Compound, Space group, Case, Theory, Remark, Formation energy [eV]
Ba2TiRuO6, "Fm-3m, cubic", "neutral Ru vacancy, 40 atoms per supercell, pure elements as reference", vdW-DF3-opt1, -, 5.05
Nb7Mo, P4/mmm, "neutral Mo-on-Nb antisite (site 2 of 4), 32-atom cell, Nb-rich", DFT-r2SCAN, -, 0.07
ScPtPd2, "P4/mmm, tetragonal", "neutral Pd vacancy, 32 atoms per supercell, pure elements as reference", r²SCAN+SOC, doubtful: it includes the strain energy of another functional's geometry, 1.77
ordered Cd0.5Hg0.5S, "I-42d, tetragonal", "neutral S vacancy, 32 atoms per supercell, pure elements as reference", SevenNet-0+D3(BJ) (machine-learned potential), -, 1.78
La2Rh3AuGa4, "P-4m2, tetragonal", "neutral Au-on-La antisite, 30 atoms per supercell, pure elements as reference", DFT-HSE06, doubtful: it includes the strain energy of another functional's geometry, 3.17
Ge9Si2C, "P3m1, trigonal", "neutral Ge vacancy (site 7 of 9), 48 atoms per supercell, pure elements as reference", PET-MAD-S 1.6 (machine-learned potential), -, 2.23
LaYP2, "P4/mmm, tetragonal", "neutral P vacancy (next to 4 La and 2 Y), 32 atoms per supercell, pure elements as reference", N12, doubtful: it includes the strain energy of another functional's geometry, 2.71
stannite-type MgCu2SnSe4, -, "neutral Se vacancy, 32 atoms per supercell, pure elements as reference", PBEsol+D3, doubtful: it includes the strain energy of another functional's geometry, 1.91